According to PET-OMAD-S (machine-learned potential), monoclinic Mo1 Si8 Ta1 W1 Zr1 (P2, No. 3) has a bulk modulus of 174 GPa. At the SevenNet-l3i5 (machine-learned potential) level, rhombohedral Ba3 Nb2 O12 Zr2 (R-3m, No. 166) shows a bulk modulus of 159 GPa. At the SevenNet-0 (machine-learned potential) level, rhombohedral Al2 B6 Fe1 (R-3m, No. 166) shows a bulk modulus of 221 GPa. According to SevenNet-l3i5+D3(BJ) (machine-learned potential), monoclinic O2 Sn1 Sr1 (P2<sub>1</sub>/c, No. 14) has a bulk modulus of 51 GPa. According to MACE-MPA-0 (machine-learned potential), IrPtSi2 (P21/m) has a bulk modulus of 208 GPa. According to MACE-MPA-0 (machine-learned potential), trigonal Ag1 Cr2 O8 Rb3 (P-3m1, No. 164) has a bulk modulus of 26 GPa. At the r²SCAN+rVV10 level, orthorhombic Cl4 N4 Sn1 Ti1 Zr2 (Fmm2, No. 42) shows a bulk modulus of 44 GPa. At the PET-OMat-S (machine-learned potential) level, rhombohedral Be1 Cd2 Mg2 Te5 (R3m, No. 160) shows a bulk modulus of 37 GPa.